First-principles data

water-solvated [Ta(H$_{2}$PO$_{2}$)(OH)$_{4}$(H$_{2}$O)] complex, octahedral, singlet, ligand bound by 1 O; ligand, in any protonation state: hypophosphite by ωB97M-V/SMD//B3LYP-D4 with no outer waters → IAO partial charge of Ta 1.99 e, q$_{IAO}$(H$_{2}$PO$_{2}$ ligand) -0.55 e, average IAO charge per hydroxide ligand -0.39 e, q$_{IAO}$(H2O ligand) 0.10 e, maximum hydrogen IAO charge 0.431 e
a-Al$_{2}$O$_{3}$ (7.2 OH/nm²), inhibitor layer of 1,2-ethanedithiol (bound by ethanedithiol + OH* → C2H5S2* + H2O), 1.11 nm² supercell by optB88-vdW//r2SCAN+rVV10 (remark: r2SCAN+rVV10 missed its lab check on layers' densities and losses; one patch of a glass that a learned potential made; the slab has a lower form) → ΔE per molecule added, θ = 0 → 0.9 nm⁻² -0.22 eV, ΔE per molecule added, θ = 0.9 → 1.8 nm⁻² -0.52 eV
the reaction AlBr3* → AlBr2* + Br* on W(110) by harmonic transition-state theory on r2SCAN+rVV10//rev-vdW-DF2 (remark: the same calculation in rev-vdW-DF2 missed its lab check on barriers; a bond is so stretched that an adsorbate may be little more than its pieces) → common logarithm of the rate constant of the back reaction in s⁻¹ per site, at 300 °C and unit coverages 5.1
conversion of the ring species cyclo[CCCHCHCHCH]* to cyclo[CCCCHCHCH]* with release of H* onto Mo(321) by harmonic transition-state theory on optB88-vdW//rev-vdW-DF2 (remark: the same calculation in rev-vdW-DF2 missed its lab check on barriers) → decadic logarithm of the forward rate coefficient in s⁻¹ at 200 °C 4.0, decadic logarithm of the forward rate coefficient in s⁻¹ at 300 °C 5.6, decadic logarithm of the forward rate coefficient in s⁻¹ at 400 °C 6.7, common logarithm of the rate constant of the back reaction in s⁻¹ per site, at 300 °C and unit coverages 4.4